1. hydroxylated anatase TiO2(001) surface (4.7 terminal OH/nm²), surface Ti atom (bonded to 6 O; 1.5 Å below the adsorbate-free surface's top heavy atom; Ti-O 1.81 to 2.16 Å) beside intact adsorbed ZrCl4, adsorbed at a surface density of 0.78 × 10¹⁴ per cm²: HSE06 ΔSCF on r2SCAN+rVV10 geometries (remark: its lab check passed, but had no case like this; the real surface's full reconstruction is left out; less sure, as electrons probably drifted into a level that the hole pulls down; less sure for a transition metal in a compound) core-level Ti 2p3/2 binding-energy shift (relative to the substrate's own line) -0.32 eV
2. amorphous Al2O3 with 7.2 OH per nm², Ti atom (bonded to 4 O, and to O of the surface) of intact adsorbed Ti(OiPr)4, coverage 0.45 per nm²: HSE06 ΔSCF on r2SCAN+rVV10 geometries (remark: not checked against measurements; one small patch, and a learned potential made the glass; the surface is metastable, as it has a lower form; a bond of the surface opens; less sure, as electrons probably drifted into a level that the hole pulls down; less sure for a transition metal in a compound) core-level Ti 2p3/2 binding-energy shift (relative to Ti bonded to 4 O in gaseous Ti(OiPr)4) 0.95 eV
3. clean C54 TiSi2(001) surface, surface Ti atom (bonded to 8 Si, and to S of the adsorbate; level with the adsorbate-free surface's top heavy atom) beside reacted SO2 (split into 2 × O (on Si and Ti) and S (on Si and Ti)), adsorbed at a surface density of 0.64 × 10¹⁴ per cm²: RPBE ΔSCF on r2SCAN+rVV10 geometries (remark: its lab check passed, but had no case like this; the thin slab distorts; the surface is metastable, as it has a lower form; other products may be lower) core-level Ti 2p3/2 binding-energy shift (relative to the substrate's own line) 0.56 eV
4. bare InP(110), Ti atom (in Cl3Ti; bonded to 3 Cl, and to P of the surface) of the adsorbed product of the step TiCl4 → TiCl3* + Cl*, coverage 0.68 per nm²: r2SCAN ΔSCF on r2SCAN+rVV10 geometries (remark: not checked against measurements; the product may have lower forms; less sure, as electrons probably drifted into a level that the hole pulls down; less sure for a transition metal in a compound) core-level Ti 2p3/2 binding-energy shift (relative to Ti bonded to 4 Cl in gaseous TiCl4) -3.57 eV, final-state (screening) part of the Ti 2p3/2 shift (relative to Ti bonded to 4 Cl in gaseous TiCl4) -3.09 eV
5. amorphous InGaZnO4 with a surface OH density of 6.9 nm⁻², Ti atom (in C4H13N2OTi; bonded to O and 2 N, and to 2 O of the surface) of the adsorbed product of the step O-Ti(NMe2)3* + H2O → O-Ti(NMe2)2(OH)* + HNMe2 (earlier: Ti(NMe2)4 binds at O-H and loses NMe2 as HNMe2), adsorbed at a surface density of 0.86 × 10¹⁴ per cm²: HSE06 ΔSCF on r2SCAN+rVV10 geometries (remark: not checked against measurements; one small patch, and a learned potential made the glass; the surface is metastable, as it has a lower form; the product may have lower forms; less sure for a transition metal in a compound) core-level Ti 2p3/2 binding-energy shift (relative to Ti bonded to 4 N in gaseous Ti(NMe2)4) 1.04 eV
6. pristine TiN(100), surface Ti atom (bonded to 5 N, and to Cl of the adsorbate; 0.1 Å below the adsorbate-free surface's top heavy atom; one of 2 alike) beside intact adsorbed SiMe2Cl2, adsorbed at a surface density of 0.86 × 10¹⁴ per cm²: RPBE ΔSCF on r2SCAN+rVV10 geometries (remark: its lab check passed, but had no case like this; partly dissociated, with a bond stretched by over 18%; at best metastable, as a reacted form is lower) core-level Ti 2p3/2 binding-energy shift (relative to the substrate's own line) 0.05 eV
7. clean Ge(100)-p(2×2) with buckled dimers, Ti atom (in C6H18N3Ti; bonded to 3 N, and to Ge of the surface) of the adsorbed product of the step Ti(NMe2)4 → Ti(NMe2)3* + NMe2*, adsorbed at a surface density of 0.78 × 10¹⁴ per cm²: r2SCAN ΔSCF on r2SCAN+rVV10 geometries (remark: not checked against measurements; the product may have lower forms; less sure, as electrons probably drifted into a level that the hole pulls down; less sure for a transition metal in a compound) core-level Ti 2p3/2 binding-energy shift (relative to Ti bonded to 4 N in gaseous Ti(NMe2)4) -0.14 eV, final-state (screening) part of the Ti 2p3/2 shift (relative to Ti bonded to 4 N in gaseous Ti(NMe2)4) -2.28 eV
8. bare Pt(111), Ti atom (in Cl2Ti; bonded to 2 Cl, and to 4 Pt of the surface) of the adsorbed product of the step TiCl3* → TiCl2* + Cl* (earlier: TiCl4 dissociates at its bond to Cl), coverage 0.94 per nm²: RPBE ΔSCF on r2SCAN+rVV10 geometries (remark: not checked against measurements; the program warned about the relaxation's electronic state; the product may have lower forms; less sure for a transition metal in a compound) core-level Ti 2p3/2 binding-energy shift (relative to Ti bonded to 4 Cl in gaseous TiCl4, after adding the adsorbate-free surface's work function) -3.98 eV